Crystal, Space group, System, Functional, Result
Ba₂MgIn, Fm-3m, -, r2SCAN, L* value 84; redness (a*) -3; b* 2; CIELAB chroma C* 3
CsCuMn₂I₈, P-3, -, r2SCAN+U+rVV10, plasma energy 0.88 eV; root-mean-square Fermi velocity 1.72 ×10⁵ m/s; ρλ 117 ×10⁻¹⁶ Ω m²; smallest principal plasma frequency 0.81 eV; plasma frequency along the direction where it is highest 0.91 eV; ρλ along the most favorable axis 104 ×10⁻¹⁶ Ω m²
C₁₆H₁₅NO₄, P-1, -, r2SCAN+rVV10, 2p orbital population per N atom (occupied states) 3.5; centroid of the occupied N 2p PDOS (E_VBM = 0) -4.32 eV
PaPuMoO₆, P-31c, -, r2SCAN shifted to the HSE06 gap, long-wavelength refractive index 3.21; high-frequency relative permittivity 10.3; optical constant n at 589 nm 0.88; long-wavelength birefringence 0.120; optical birefringence at 589 nm 0.587; direct absorption edge (α = 1 μm⁻¹) 1.03 eV
Tl₃IBr₂, P-3m1, -, r2SCAN+rVV10, me* 0.32 m_e
C₁₆H₁₂N₆Pd, P2₁/c, -, r2SCAN+rVV10, average Bader charge of Pd 0.84 e; average Bader charge of C 0.22 e; average Bader charge of N -0.91 e; average Bader charge of H 0.09 e
PdC₁₀N₂H₈Br₂Cl₂, P-1, -, r2SCAN+rVV10, C11 19.2 GPa; C12 14.1 GPa; C13 14.5 GPa; C22 20.5 GPa; C23 10.0 GPa; C33 25.2 GPa
Y₄Ga₃Sn, Pmm2, Sn-119 Moessbauer spectrometry, r2SCAN, chemical isomer shift of tin relative to SnO₂ or CaSnO₃ 1.78 mm/s; Mössbauer quadrupole splitting of tin 0.83 mm/s; principal EFG component Vzz at the Sn site -10.0 ×10²¹ V/m²; η of the EFG at Sn 0.18